First-principles data

SnHfO4 (No. 65), (1 0 0) slab, 13.5 Å thick film by r²SCAN -> conduction band minimum below the vacuum level 5.8 eV
WSSe (No. 164), two-dimensional crystal, 2L by vdW-DF-cx -> conduction band minimum below the vacuum level 4.4 eV